[r²SCAN] GaSb, (100) film, about 11 Å thick, with P for the outermost Sb: near-Fermi-level density of states (DOS, window half-width ≈ 0.2 eV) = 0.423 states/eV per atom
[r2SCAN+rVV10] NiAgIn3(11-20) surface (P3m1, trigonal), 9.3 Å film (remark: doubtful): near-Fermi-level density of states (DOS, window half-width ≈ 0.2 eV) = 0.437 states/eV per atom
[WC] hcp Ag (P63/mmc), (0001) surface, 9.6 Å film: near-Fermi-level density of states (DOS, window half-width ≈ 0.2 eV) = 0.305 states/eV per atom
[PBE] Si2CGe (Pmn21, orthorhombic): near-Fermi-level density of states (DOS, window half-width ≈ 0.2 eV) = 0.177 states/eV per atom
[r²SCAN] NiAs-type CrTe (P63/mmc): near-Fermi-level density of states (DOS, window half-width ≈ 0.2 eV) = 0.396 states/eV per atom, mean Fermi speed = 4.208 10⁵ m/s, spin polarization ratio near the Fermi energy = 68.00 %, largest on-site spin moment = 3.875 μ_B [measured: ordered moment = 2.45 μB (NiAs type, for Cr)]
[PBE] ZrMoN2 (P-6m2), (11-20) surface, 7.5 Å film: near-Fermi-level density of states (DOS, window half-width ≈ 0.2 eV) = 0.718 states/eV per atom
[LDA] anti-CdI2-type Ti2O(10-10) surface, 15.5 Å film: near-Fermi-level density of states (DOS, window half-width ≈ 0.2 eV) = 0.936 states/eV per atom
[PBE] TiAl4 (Immm), (001) surface, 14.0 Å film: near-Fermi-level density of states (DOS, window half-width ≈ 0.2 eV) = 0.838 states/eV per atom
[MS2] BaCu2As2 (I4/mmm): near-Fermi-level density of states (DOS, window half-width ≈ 0.2 eV) = 0.461 states/eV per atom
[r²SCAN] HfVS4 (C2/m), sheet, 1 layer (remark: doubtful: the k-mesh, or the interpolation on it, may be too coarse): near-Fermi-level density of states (DOS, window half-width ≈ 0.2 eV) = 0.283 states/eV per atom
[PBEsol] MgCuAl2(001) surface (Cmcm, orthorhombic), 7.0 Å film: near-Fermi-level density of states (DOS, window half-width ≈ 0.2 eV) = 0.410 states/eV per atom
[LDA] WGeSi(100) surface (I4mm, tetragonal), 6.6 Å film: near-Fermi-level density of states (DOS, window half-width ≈ 0.2 eV) = 0.761 states/eV per atom
[PBE] Co2ZnSn (P4/mmm), (110) surface, 6.4 Å film: near-Fermi-level density of states (DOS, window half-width ≈ 0.2 eV) = 1.059 states/eV per atom
[r²SCAN] TiClF (P63/mmc): near-Fermi-level density of states (DOS, window half-width ≈ 0.2 eV) = 0.578 states/eV per atom, spin polarization ratio near the Fermi energy = 30.54 %, largest on-site spin moment = 1.056 μ_B
[PBEsol] Ac, (110) film, about 10 Å thick: near-Fermi-level density of states (DOS, window half-width ≈ 0.2 eV) = 1.765 states/eV per atom
[PBE] TaMoN2(10-10) surface (P-3m1, trigonal), 10.0 Å film: near-Fermi-level density of states (DOS, window half-width ≈ 0.2 eV) = 0.424 states/eV per atom